DFT results

nickeline (NiAs) (space group P63/mmc, #194); DFT (r2SCAN); magnetization M: 0.00 Bohr magnetons per atom
Hf3WC4 (space group P63/mmc); DFT (r2SCAN); magnetization M: 0.00 Bohr magnetons per atom
BaZn2(AsO4)2 (space group P21/c, #14); DFT (r2SCAN); magnetization M: 0.00 Bohr magnetons per atom
Na5TlCo2Hf2V6O24 (space group C2/c); r2SCAN+U (remark: the magnetic order is undecided); magnetization M: 0.15 Bohr magnetons per atom
LaNiC2 (space group Amm2, #38); DFT (r2SCAN); magnetization M: 0.00 Bohr magnetons per atom
Pd7BiAs2 (space group I4/mmm); DFT (r2SCAN); magnetization M: 0.00 Bohr magnetons per atom
Dy4IrAl (space group F-43m); DFT (r2SCAN) (remark: 4f moments left out); magnetization M: 0.00 Bohr magnetons per atom
La6WN8 (space group Fm-3m, #225); DFT (r2SCAN); magnetization M: 0.00 Bohr magnetons per atom